| crystal | space group | functional | formation energy per atom [eV atom⁻¹] |
|---|---|---|---|
| Bi2MgSnO6 | R3, rhombohedral | HSEsol | -1.68 |
| Sc6SbO12 | R-3, rhombohedral | r2SCAN | -3.31 |
| AgHg2InSe4 | Cm, monoclinic | r²SCAN+rVV10 | -0.35 |
| Al2SiTe | I-42d, tetragonal | HSE06 | -0.22 |
| Ti4CO5 | C2/m, monoclinic | r²SCAN+rVV10 | -2.80 |
| Cs4BaF6 | R-3c, rhombohedral | r2SCAN | -3.16 |
| BaZr2O5 | Pnma | r²SCANh | -3.59 |
| Ca3Ge2O7 | Cmc21, orthorhombic | r2SCAN | -2.61 |
| AgGe3Te4 | Pm, monoclinic | r²SCAN+rVV10 | -0.04 |
| NaSc2S3 | P-3m1, trigonal | r2SCAN | -2.05 |
| HfZrSb | Pnma, orthorhombic | r2SCAN | -0.65 |
| Sc2ZrCo | Cmcm | r2SCAN | -0.12 |
| LaCo2B2 | I4/mmm | r2SCAN | -0.44 |
| Al4SiO8 | P-1, triclinic | r²SCAN+rVV10 | -3.27 |
| LaPtSi2 | Cmcm | r2SCAN | -1.10 |
| Ba4Ta2O9 | P-3c1, trigonal | r2SCAN | -3.15 |
| InSnBi | I4mm | r²SCAN+rVV10 | 0.13 |
| Y3VO6 | R-3, rhombohedral | r2SCAN | -3.56 |
| perovskite LaTmO3 | - | HSE06 | -3.65 |
| KAg2AsO4 | I-42m, tetragonal | HSEsol | -1.09 |
| W5N6 | P63/mcm, hexagonal | r²SCAN+rVV10 | -0.41 |
| Cu2ZnSiTeS3 | Cm, monoclinic | r2SCAN | -0.52 |
| Tl2GeSe3 | P-1, triclinic | r2SCAN | -0.45 |
| TlMn2S4 | P2/m, monoclinic | r2SCAN | -0.76 |